DFT results

Within r2SCAN meta-GGA, Cu<sub>2</sub>TlCsBr<sub>3</sub>Cl [P1] (-1.2% biaxial strain in the (001) plane) (remark: doubtful: two programs disagree under PBEsol) is found to have a strain normal to the (001) plane of 1.474 %.

chalcopyrite InAgS<sub>2</sub> [I-42d] (-3% biaxial strain in the (001) plane) was studied in r2SCAN meta-GGA, where its strain normal to the (001) plane equals 4.496 %.

Within r2SCAN meta-GGA, MgNb2Ni3 [P4/mmm] (-0.8% biaxial strain in the (001) plane) is found to have a strain normal to the (001) plane of 0.842 %.

Within HSE06 hybrid DFT, AlGaSc<sub>2</sub>N<sub>4</sub> [P4/mmm] (-1.2% biaxial strain in the (001) plane) is found to have a strain normal to the (001) plane of 0.907 %.

Within HSE06 hybrid DFT, In<sub>4</sub>RbI<sub>5</sub> [I4/m] (+0.75% biaxial strain in the (001) plane) is found to have a strain normal to the (001) plane of -0.189 %.

Within HSE06 hybrid DFT, Ga5PAs4 [I-4m2] (-1.6% biaxial strain in the (001) plane) is found to have a strain normal to the (001) plane of 1.345 %.

AgBS2 [I-42d] (-3% biaxial strain in the (001) plane) was studied in r2SCAN meta-GGA, where its strain normal to the (001) plane equals 4.454 %.

Cu2ZnSnS4 [I-4] (+1.2% biaxial strain in the (001) plane) was studied in r2SCAN meta-GGA, where its strain normal to the (001) plane equals -1.502 %.

zircon-type VLuO<sub>4</sub> [I4<sub>1</sub>/amd] (+1.6% biaxial strain in the (001) plane) was studied in HSE06 hybrid DFT, where its strain normal to the (001) plane equals -0.839 %.

tetragonal YNbO4 [I41/a] (+0.8% biaxial strain in the (001) plane) was studied in r2SCAN meta-GGA, where its strain normal to the (001) plane equals -0.508 %.

Within HSE06 hybrid DFT, AlInSb<sub>2</sub> [P-4m2] (-0.8% biaxial strain in the (001) plane) is found to have a strain normal to the (001) plane of 0.780 %.

PdLa<sub>2</sub>Mg<sub>2</sub> [I4/mmm] (+3% biaxial strain in the (001) plane) was studied in r2SCAN meta-GGA, where its strain normal to the (001) plane equals -3.474 %.

Within r2SCAN meta-GGA, SnCdLi<sub>2</sub>S<sub>4</sub> [I-42m] (+1.5% biaxial strain in the (001) plane) is found to have a strain normal to the (001) plane of -2.103 %.

Within r2SCAN meta-GGA, Ga<sub>3</sub>Sc<sub>2</sub>La [P4/mmm] (-0.8% biaxial strain in the (001) plane) is found to have a strain normal to the (001) plane of 0.775 %.

AuLa<sub>2</sub>LiO<sub>2</sub>Te<sub>2</sub> [P-4m2] (-0.75% biaxial strain in the (001) plane) was studied in r2SCAN meta-GGA, where its strain normal to the (001) plane equals 0.869 %.

Zr<sub>3</sub>Mg [I4/mmm] (+1.5% biaxial strain in the (001) plane) was studied in r2SCAN meta-GGA, where its strain normal to the (001) plane equals -1.312 %.